First-principles data

1. K₂SrMnBr₆ (P2₁/c): r2SCAN+U+rVV10 mean atoms-in-molecules (AIM) charge on K 0.85 e, mean atoms-in-molecules (AIM) charge on Sr 1.58 e, mean atoms-in-molecules (AIM) charge on Mn 1.38 e, mean atoms-in-molecules (AIM) charge on Br -0.78 e
2. MgPd₆As (P4/mmm): r2SCAN meta-GGA mean atoms-in-molecules (AIM) charge on Mg 1.62 e, mean atoms-in-molecules (AIM) charge on Pd -0.30 e, mean atoms-in-molecules (AIM) charge on As 0.21 e
3. Li4CaP2 (R-3m): r2SCAN meta-GGA mean atoms-in-molecules (AIM) charge on Li 0.85 e, mean atoms-in-molecules (AIM) charge on Ca 1.44 e, mean atoms-in-molecules (AIM) charge on P -2.42 e
4. CsSmSe2 (R-3m): r2SCAN+rVV10 mean atoms-in-molecules (AIM) charge on Cs 0.77 e, mean atoms-in-molecules (AIM) charge on Sm 1.89 e, mean atoms-in-molecules (AIM) charge on Se -1.33 e
5. CrNbF₆ (P1̄): r2SCAN+U mean atoms-in-molecules (AIM) charge on Cr 1.66 e, mean atoms-in-molecules (AIM) charge on Nb 2.73 e, mean atoms-in-molecules (AIM) charge on F -0.73 e
6. YScSi₂O₇ (C2): r2SCAN meta-GGA mean atoms-in-molecules (AIM) charge on Y 2.31 e, mean atoms-in-molecules (AIM) charge on Sc 2.18 e, mean atoms-in-molecules (AIM) charge on Si 3.33 e, mean atoms-in-molecules (AIM) charge on O -1.59 e
7. FePd₄Zn₃ (P4/mmm): r2SCAN meta-GGA mean atoms-in-molecules (AIM) charge on Fe 0.65 e, mean atoms-in-molecules (AIM) charge on Pd -0.51 e, mean atoms-in-molecules (AIM) charge on Zn 0.46 e
8. LaScAu₄Al₂ (R3̄m): r2SCAN meta-GGA mean atoms-in-molecules (AIM) charge on La 1.66 e, mean atoms-in-molecules (AIM) charge on Sc 1.65 e, mean atoms-in-molecules (AIM) charge on Au -1.57 e, mean atoms-in-molecules (AIM) charge on Al 1.48 e